{"formula": "the gas-phase reaction Si(OCH3)3(CH2CH2CH3) + cyclo[OSiH2OSiH2] → Si(OCH3)2(CH2CH2CH3)(OSiH2OSiH2OCH3)", "case": "second reactant: a molecular model of a siloxane ring of two Si; surface modeled: silica", "xc": "ωB97M-V//ωB97X-D3(BJ)", "Eckart tunneling factor at the highest transition state (100 °C)": 1, "Eckart tunneling factor at the highest transition state (200 °C)": 1, "Eckart tunneling factor at the highest transition state (300 °C)": 1, "Eckart tunneling factor at the highest transition state (400 °C)": 1}
{"formula": "AlH(CH3)2 + Si2H6 → Al(SiH3)(CH3)2 + SiH4 (silylation, gas phase)", "xc": "ωB97M-V//ωB97X-D3(BJ)", "Eckart tunneling factor at the highest transition state (100 °C)": 1.1, "Eckart tunneling factor at the highest transition state (200 °C)": 1, "Eckart tunneling factor at the highest transition state (300 °C)": 1, "Eckart tunneling factor at the highest transition state (400 °C)": 1}
{"formula": "gas-phase reaction SiCl(CH3)3 + cyclo[OSiH2OSiH2OSiH2OSiH2] → Si(CH3)3(OSiH2OSiH2OSiH2OSiH2Cl)", "case": "second reactant: a molecular model of a siloxane ring of four Si; surface modeled: silica", "xc": "ωB97M-V//ωB97X-D3(BJ)", "Eckart tunneling factor at the highest transition state (100 °C)": 1, "Eckart tunneling factor at the highest transition state (200 °C)": 1, "Eckart tunneling factor at the highest transition state (300 °C)": 1, "Eckart tunneling factor at the highest transition state (400 °C)": 1}
{"formula": "the gas-phase ligand exchange Co(CH2CHCH2)(CO)3 + SiH3N(CH3)2 → Co(N(CH3)2)(CO)3 + SiH3CH2CHCH2", "xc": "ωB97M-V//ωB97X-D3(BJ)", "Eckart tunneling factor at the highest transition state (100 °C, triplet path)": 1, "Eckart tunneling factor at the highest transition state (200 °C, triplet path)": 1, "Eckart tunneling factor at the highest transition state (300 °C, triplet path)": 1, "Eckart tunneling factor at the highest transition state (400 °C, triplet path)": 1}
{"formula": "RuCl4 + H2 → RuH2Cl4 (gas phase, oxidative addition)", "xc": "ωB97M-V//ωB97X-D3(BJ)", "remark": "spin-contaminated", "Eckart tunneling factor at the highest transition state (100 °C)": 1, "Eckart tunneling factor at the highest transition state (200 °C)": 1, "Eckart tunneling factor at the highest transition state (300 °C)": 1, "Eckart tunneling factor at the highest transition state (400 °C)": 1}
{"formula": "gas-phase abstraction Pt(MeCp)(CH3)3 + CH3 → Pt(cyclo[C(CH2)CHCHCHCH])(CH3)3 + CH4", "xc": "ωB97M-V//ωB97X-D3(BJ)", "Eckart tunneling factor at the highest transition state (100 °C)": 9.6, "Eckart tunneling factor at the highest transition state (200 °C)": 3.7, "Eckart tunneling factor at the highest transition state (300 °C)": 2.4, "Eckart tunneling factor at the highest transition state (400 °C)": 1.9}
{"formula": "vapor-phase ligand metathesis of Al(CH3)2Cl with SiCl4 giving Al(CH3)Cl2 and SiCl3CH3", "xc": "ωB97M-V//ωB97X-D3(BJ)", "Eckart tunneling factor at the highest transition state (100 °C)": 1, "Eckart tunneling factor at the highest transition state (200 °C)": 1, "Eckart tunneling factor at the highest transition state (300 °C)": 1, "Eckart tunneling factor at the highest transition state (400 °C)": 1}
{"formula": "TaCl5 + SiH2Cl2 → Ta(SiHCl2)Cl4 + HCl (silylation, gas phase)", "xc": "ωB97M-V//ωB97X-D3(BJ)", "Eckart tunneling factor at the highest transition state (100 °C)": 1.1, "Eckart tunneling factor at the highest transition state (200 °C)": 1.1, "Eckart tunneling factor at the highest transition state (300 °C)": 1, "Eckart tunneling factor at the highest transition state (400 °C)": 1}
{"formula": "vapor-phase ligand metathesis of B(CH3)3 with AlCl3 giving BCl(CH3)2 and Al(CH3)Cl2", "xc": "ωB97M-V//ωB97X-D3(BJ)", "Eckart tunneling factor at the highest transition state (100 °C)": 1, "Eckart tunneling factor at the highest transition state (200 °C)": 1, "Eckart tunneling factor at the highest transition state (300 °C)": 1, "Eckart tunneling factor at the highest transition state (400 °C)": 1}
{"formula": "HfF4 + Si2H6 → Hf(SiH3)F3 + SiH3F (silylation, gas phase)", "xc": "ωB97M-V//ωB97X-D3(BJ)", "Eckart tunneling factor at the highest transition state (100 °C)": 1, "Eckart tunneling factor at the highest transition state (200 °C)": 1, "Eckart tunneling factor at the highest transition state (300 °C)": 1, "Eckart tunneling factor at the highest transition state (400 °C)": 1}
{"formula": "reaction of SiCl4 with HCOOH to form SiCl3OCHO and HCl in the gas phase", "xc": "ωB97M-V//ωB97X-D3(BJ)", "Eckart tunneling factor at the highest transition state (100 °C)": 1, "Eckart tunneling factor at the highest transition state (200 °C)": 1, "Eckart tunneling factor at the highest transition state (300 °C)": 1, "Eckart tunneling factor at the highest transition state (400 °C)": 1}
{"formula": "RuCl2(CO)2 + Si2H6 → Ru(SiH3)2Cl2(CO)2 (gas phase, oxidative addition)", "xc": "ωB97M-V//ωB97X-D3(BJ)", "Eckart tunneling factor at the highest transition state (100 °C, triplet path)": 1, "Eckart tunneling factor at the highest transition state (200 °C, triplet path)": 1, "Eckart tunneling factor at the highest transition state (300 °C, triplet path)": 1, "Eckart tunneling factor at the highest transition state (400 °C, triplet path)": 1}
{"formula": "gas-phase oxidative addition Ru(PhEt) + CH3OH → RuH(CH3O)(PhEt)", "case": "PhEt: ethylbenzene", "xc": "ωB97M-V//ωB97X-D3(BJ) (ωB97X-V for some structures)", "Eckart tunneling factor at the highest transition state (100 °C, singlet path)": 1.1, "Eckart tunneling factor at the highest transition state (200 °C, singlet path)": 1, "Eckart tunneling factor at the highest transition state (300 °C, singlet path)": 1, "Eckart tunneling factor at the highest transition state (400 °C, singlet path)": 0.99}
{"formula": "gas-phase reaction MoH2Cp2 + HOSiH2OSiH2OH → MoH(OSiH2OSiH2OH)Cp2 + H2", "case": "second reactant: a molecular model of a pair of neighbouring silanols; surface modeled: silica", "xc": "ωB97M-V//ωB97X-D3(BJ)", "Eckart tunneling factor at the highest transition state (100 °C)": 1.2, "Eckart tunneling factor at the highest transition state (200 °C)": 1.1, "Eckart tunneling factor at the highest transition state (300 °C)": 1.1, "Eckart tunneling factor at the highest transition state (400 °C)": 1.1}
{"formula": "the gas-phase silylation GeH4 + SiH4 → GeH3SiH3 + H2", "xc": "ωB97M-V//ωB97X-D3(BJ)", "Eckart tunneling factor at the highest transition state (100 °C)": 20, "Eckart tunneling factor at the highest transition state (200 °C)": 4, "Eckart tunneling factor at the highest transition state (300 °C)": 2.3, "Eckart tunneling factor at the highest transition state (400 °C)": 1.8}
{"formula": "homogeneous gas reaction RuOF4 + H2 → RuH(OH)F4 (addition route)", "xc": "ωB97M-V//ωB97X-D3(BJ)", "remark": "spin-contaminated", "Eckart tunneling factor at the highest transition state (100 °C, singlet path)": 17, "Eckart tunneling factor at the highest transition state (200 °C, singlet path)": 4, "Eckart tunneling factor at the highest transition state (300 °C, singlet path)": 2.4, "Eckart tunneling factor at the highest transition state (400 °C, singlet path)": 1.8}
{"formula": "gas-phase reaction SiCl(CH3)3 + SiH3NHSiH3 → Si(CH3)3(N(SiH3)2) + HCl", "case": "second reactant: a molecular model of an imide bridge; surface modeled: silicon nitride", "xc": "ωB97M-V//ωB97X-D3(BJ)", "Eckart tunneling factor at the highest transition state (100 °C)": 1, "Eckart tunneling factor at the highest transition state (200 °C)": 1, "Eckart tunneling factor at the highest transition state (300 °C)": 1, "Eckart tunneling factor at the highest transition state (400 °C)": 1}
{"formula": "gas-phase silylation Rh(CH2CHCHCH2)Cp + SiH4 → Rh(CH2CHCHCH2)(SiH3) + CpH", "xc": "ωB97M-V//ωB97X-D3(BJ)", "Eckart tunneling factor at the highest transition state (100 °C)": 1, "Eckart tunneling factor at the highest transition state (200 °C)": 1, "Eckart tunneling factor at the highest transition state (300 °C)": 1, "Eckart tunneling factor at the highest transition state (400 °C)": 1}
{"formula": "reaction of Al(CH3)2Cl with HCl to form Al(CH3)Cl2 and CH4 in the gas phase", "xc": "ωB97M-V//ωB97X-D3(BJ)", "Eckart tunneling factor at the highest transition state (100 °C)": 1.4, "Eckart tunneling factor at the highest transition state (200 °C)": 1.2, "Eckart tunneling factor at the highest transition state (300 °C)": 1.1, "Eckart tunneling factor at the highest transition state (400 °C)": 1.1}
{"formula": "reaction of SiH(CH3)3 with HCOOH to form Si(CH3)3(OCHO) and H2 in the gas phase", "xc": "ωB97M-V//ωB97X-D3(BJ)", "Eckart tunneling factor at the highest transition state (100 °C)": 1.5, "Eckart tunneling factor at the highest transition state (200 °C)": 1.3, "Eckart tunneling factor at the highest transition state (300 °C)": 1.2, "Eckart tunneling factor at the highest transition state (400 °C)": 1.1}
{"formula": "reaction of MoO2Cl2 with CH3OH to form MoO2(CH3O)Cl and HCl in the gas phase", "xc": "ωB97M-V//ωB97X-D3(BJ)", "Eckart tunneling factor at the highest transition state (100 °C)": 1.4, "Eckart tunneling factor at the highest transition state (200 °C)": 1.2, "Eckart tunneling factor at the highest transition state (300 °C)": 1.2, "Eckart tunneling factor at the highest transition state (400 °C)": 1.1}
{"formula": "vapor-phase ligand metathesis of MoOF4 with AlH3 giving MoH(O)F3 and AlH2F", "xc": "ωB97M-V//ωB97X-D3(BJ)", "Eckart tunneling factor at the highest transition state (100 °C)": 1, "Eckart tunneling factor at the highest transition state (200 °C)": 1, "Eckart tunneling factor at the highest transition state (300 °C)": 1, "Eckart tunneling factor at the highest transition state (400 °C)": 1}
{"formula": "gas-phase addition reaction Rh[MeC(NMe)2](CO) + NH3 → RhH[MeC(NMe)2](NH2)(CO)", "case": "Me-amd: N,N'-dimethylacetamidinate", "xc": "ωB97M-V//ωB97X-D3(BJ)", "Eckart tunneling factor at the highest transition state (100 °C)": 1.6, "Eckart tunneling factor at the highest transition state (200 °C)": 1.4, "Eckart tunneling factor at the highest transition state (300 °C)": 1.2, "Eckart tunneling factor at the highest transition state (400 °C)": 1.2}
{"formula": "vapor-phase ligand metathesis of MoOF4 with Al(CH3)3 giving MoO(CH3)F3 and Al(CH3)2F", "xc": "ωB97M-V//ωB97X-D3(BJ)", "Eckart tunneling factor at the highest transition state (100 °C)": 1, "Eckart tunneling factor at the highest transition state (200 °C)": 1, "Eckart tunneling factor at the highest transition state (300 °C)": 1, "Eckart tunneling factor at the highest transition state (400 °C)": 1}
{"formula": "reaction of ZrF4 with HI to form ZrF3I and HF in the gas phase", "xc": "ωB97M-V//ωB97X-D3(BJ)", "Eckart tunneling factor at the highest transition state (100 °C)": 1, "Eckart tunneling factor at the highest transition state (200 °C)": 1, "Eckart tunneling factor at the highest transition state (300 °C)": 1, "Eckart tunneling factor at the highest transition state (400 °C)": 1}
{"formula": "CuI + SiH4 → Cu(SiH3) + HI (silylation, gas phase)", "xc": "ωB97M-V//ωB97X-D3(BJ)", "Eckart tunneling factor at the highest transition state (100 °C)": 1, "Eckart tunneling factor at the highest transition state (200 °C)": 1, "Eckart tunneling factor at the highest transition state (300 °C)": 1, "Eckart tunneling factor at the highest transition state (400 °C)": 1}
{"formula": "gas-phase reaction CH3CH2OH + cyclo[OSiH2OSiH2OSiH2OSiH2] → CH3CH2OSiH2OSiH2OSiH2OSiH2OH", "case": "second reactant: a molecular model of a siloxane ring of four Si; surface modeled: silica", "xc": "ωB97M-V//ωB97X-D3(BJ)", "Eckart tunneling factor at the highest transition state (100 °C)": 1.5, "Eckart tunneling factor at the highest transition state (200 °C)": 1.3, "Eckart tunneling factor at the highest transition state (300 °C)": 1.2, "Eckart tunneling factor at the highest transition state (400 °C)": 1.1}
{"formula": "the gas-phase abstraction Ir(EtCp)(chd) + OH → Ir(cyclo[C(CHCH3)CHCHCHCH])(chd) + H2O", "case": "chd: 1,3-cyclohexadiene", "xc": "ωB97M-V//ωB97X-D3(BJ)", "Eckart tunneling factor at the highest transition state (100 °C)": 1, "Eckart tunneling factor at the highest transition state (200 °C)": 1, "Eckart tunneling factor at the highest transition state (300 °C)": 1, "Eckart tunneling factor at the highest transition state (400 °C)": 1}
{"formula": "the gas-phase silylation Zn(C2H5)2 + SiH4 → Zn(C2H5)(SiH3) + C2H6", "xc": "ωB97M-V//ωB97X-D3(BJ)", "Eckart tunneling factor at the highest transition state (100 °C)": 6.2, "Eckart tunneling factor at the highest transition state (200 °C)": 2.6, "Eckart tunneling factor at the highest transition state (300 °C)": 1.9, "Eckart tunneling factor at the highest transition state (400 °C)": 1.6}
{"formula": "vapor-phase ligand metathesis of VOCl3 with AlH3 giving VH(O)Cl2 and AlH2Cl", "xc": "ωB97M-V//ωB97X-D3(BJ)", "Eckart tunneling factor at the highest transition state (100 °C)": 1, "Eckart tunneling factor at the highest transition state (200 °C)": 1, "Eckart tunneling factor at the highest transition state (300 °C)": 1, "Eckart tunneling factor at the highest transition state (400 °C)": 1}
{"formula": "the gas-phase silylation Al(CH3)3 + SiH2Cl2 → Al(SiHCl2)(CH3)2 + CH4", "xc": "ωB97M-V//ωB97X-D3(BJ)", "Eckart tunneling factor at the highest transition state (100 °C)": 4.1, "Eckart tunneling factor at the highest transition state (200 °C)": 2.2, "Eckart tunneling factor at the highest transition state (300 °C)": 1.7, "Eckart tunneling factor at the highest transition state (400 °C)": 1.4}
{"formula": "gas-phase ligand exchange Ir(acac)(cod) + SiH2Cl2 → Ir(cod)Cl + SiH2ClOC(CH3)(CHC(CH3)(O))", "case": "acac: acetylacetonate, cod: 1,5-cyclooctadiene", "xc": "ωB97M-V//ωB97X-D3(BJ)", "Eckart tunneling factor at the highest transition state (100 °C)": 1, "Eckart tunneling factor at the highest transition state (200 °C)": 1, "Eckart tunneling factor at the highest transition state (300 °C)": 1, "Eckart tunneling factor at the highest transition state (400 °C)": 1}